First-principles data

With RPBE, we obtain for Ag segregant at the Ti-terminated Ru(0001)/TiN(111) coincidence interface (interfacial solute density of one atom per 1.01 nm², 16:13 surface cells in coincidence at 13.9°, TiN side strained by 0.3% and 0.3%) (remark: not checked against measurements; an idealized interface, with no sites tried inside the TiN) an energy change on moving the solute from a substitutional site in bulk Ru to the most stable segregation site of -0.72 eV. With DFT (PBEsol), we obtain for Cr at the coincidence interface of Ru(0001) with β-Si3N4(0001) (one solute atom per 1.58 nm², matched at 25:3 surface cells, rotated by 30°, Si3N4 strained by 2.6% and 2.6%) (remark: not checked against measurements; an idealized interface, with no sites tried inside the Si3N4) an energy change on moving the solute from a substitutional site in bulk Ru to the most stable segregation site of -0.18 eV. With DFT (r2SCAN), we obtain for magnesium impurity at the (202̄1)[12̄10] symmetric tilt boundary in hexagonal close-packed ruthenium (Ru substitutional site, 2.4 Å off the boundary plane, 1 solute/0.72 nm²) (remark: this method missed its lab check) a solute binding energy relative to a substitutional site in bulk Ru, negative if bound of -0.14 eV. With DFT (r2SCAN), we obtain for Zr at the Ru(0001)/Si-terminated 3C-SiC(111) coincidence interface (Ru replaced by a solute atom 1.2 Å from the interface, coverage one solute per 0.76 nm², 4 and 3 surface cells matched, relative rotation 30°, SiC strained 1.4% and 1.4%) (remark: not checked against measurements; an idealized interface, with no sites tried inside the SiC) a solute binding energy relative to a substitutional site in bulk Ru, negative if bound of -0.14 eV. With DFT (r2SCAN), we obtain for Mn at the coincidence interface of Ru(0001) with bcc Ta(110) (substitution at the most compressed Ru site, one solute atom every 0.76 nm², surface cells coinciding 6:5, rotation angle 19.5°, Ta strained 0.2%/-1.8%) (remark: not checked against measurements; an idealized interface, with no sites tried inside the Ta) a solute binding energy relative to a substitutional site in bulk Ru, negative if bound of -0.03 eV.